First-principles data

- Si–Ge bond cleavage in SiF3-Ge(SiH3)3 (a cluster model of SiGe) by OH⁻ in aqueous solution, plus 3 explicit H2O, etchant conc. 1 M, proceeding associatively: B3LYP-D4/C-PCM (remark: this method missed its lab check; rough, as its top isn't a saddle; ωB97M-V's barriers for Ge and SiGe are far above those from measured etch rates) free energy difference at 25 °C between the two points that fix the ωB97M-V barrier (upper minus lower) 35.7 kJ mol⁻¹
- aqueous cleavage of the Si-O bond of Si(OH)3-OC(O)CH3 (a cluster model of deposited SiO2) by water, associative mechanism, in pure water, 3 extra water molecules treated explicitly: B3LYP-D4/C-PCM (remark: this method missed its lab check; rough, as its top isn't a saddle) free energy difference at 25 °C between the two points that fix the ωB97M-V barrier (upper minus lower) 34.0 kJ mol⁻¹
- HF-induced Si–Si bond scission in the silicon model cluster SiH(SiH3)2–SiH3 in the aqueous phase, no further explicit waters, etchant at 1 mol/L, direct path with no adduct: B3LYP-D4/C-PCM (remark: this method missed its lab check) free energy difference at 25 °C between the two points that fix the ωB97M-V barrier (upper minus lower) 183.1 kJ mol⁻¹
- aqueous oxidation of the Si-Si bond of SiF3-SiH2CH3 (a cluster model of carbon-doped silicon) by HO2⁻, 3 additional explicit water molecules, 1 M etchant, stepwise oxidation: B3LYP-D4/C-PCM (remark: this method missed its lab check; another path, with a much lower barrier, may be taken instead) free energy difference at 25 °C between the two points that fix the ωB97M-V barrier (upper minus lower) 23.0 kJ mol⁻¹